Q: What does hybrid DFT (HSE06) give for Mg2P2Se6 (C2/m)?
A: The heat of formation is -0.7 eV atom⁻¹.

Task: estimate the r2SCAN+rVV10 result for Ba2CuHfPO3 (P4/nmm).
Answer: heat of formation -2.5 eV atom⁻¹

Task: estimate the DFT (r2SCAN) result for ZrAuIn (F-43m).
Answer: heat of formation -0.6 eV atom⁻¹

Task: estimate the DFT (r2SCAN) result for Rb2TlSbO3 (P2_13).
Answer: heat of formation -1.5 eV atom⁻¹

Task: estimate the r2SCAN+U result for CoMnO2 (R-3m).
Answer: heat of formation -1.6 eV atom⁻¹

Task: estimate the r2SCAN+U result for Y4Cu2O9 (P-421c).
Answer: heat of formation -2.8 eV atom⁻¹

Task: estimate the DFT (r2SCAN) result for HfTiB4 (P6/mmm).
Answer: heat of formation -1.1 eV atom⁻¹

Q: What does DFT (r2SCAN) give for NiGaSi (P4/nmm)?
A: The heat of formation is -0.4 eV atom⁻¹.

Task: estimate the DFT (r2SCAN) result for KIr2O4 (P2_1/m).
Answer: heat of formation -1.0 eV atom⁻¹

Task: estimate the r2SCAN+rVV10 result for Na2SnS3 (C2/m).
Answer: heat of formation -1.1 eV atom⁻¹

Q: What does DFT (r2SCAN) give for Pt6Cu3H (Pmmn)?
A: The heat of formation is 0.0 eV atom⁻¹.

Q: What does hybrid DFT (HSE06) give for Ga24NbB7N32 (P1)?
A: The heat of formation is -0.5 eV atom⁻¹.